DFT-r2SCAN predicts that tetragonal Ag₂CuTaTe₄ [P4̄2m] has an ε_elec from r2SCAN of 6.99. r2SCAN+rVV10 predicts that rhombohedral Co₈Se₁₈Ti [R3̄m] has an E_form of -0.41 eV atom⁻¹. vdW-DF3-opt2 gives hexagonal Bi₂Se₃ [P6₃mc] a magnetic moment of 0.00 μ_B/atom. DFT-r2SCAN gives the (112̄6) surface of rhombohedral N₂Zr₃ [R3̄c] a work function φ of 2.93 eV. DFT-r2SCAN gives orthorhombic In₃Pd [Cmcm] a V/N of 21.7 Å³ per atom. DFT-r2SCAN predicts that tetragonal CTiW [P4/nmm] has an E_form of -0.59 eV atom⁻¹. r2SCAN+U predicts that orthorhombic CuMgO₄V [Imma] has a ρ of 4.60 g/cm^3. r2SCAN+D3 gives the (011̄) surface of triclinic AsCs₄NbS₃ [P1] (remark: about 0.5 eV more on a face of like energy) a semilocal IP of 2.80 eV and an electron affinity Eea calculated with a semilocal XC functional of 0.81 eV. DFT-r2SCAN predicts that hexagonal Co₃Si₂Th [P6/mmm] has a bulk elastic modulus of 170 GPa. r2SCAN+rVV10 gives monoclinic As₃Ga₂InTe₂Zn₂ [C2] a V/N of 25.7 Å³ per atom. DFT-r2SCAN predicts that the (3̄11) surface of triclinic N₁₇O₇Zr₁₆ [P1] has a surface formation energy of 1.36 J/m2. DFT-HSE06 gives trigonal InMoO₄ [P3̄m1] a calculated min. direct gap of 4.20 eV and a calculated band gap with SOC of 4.10 eV.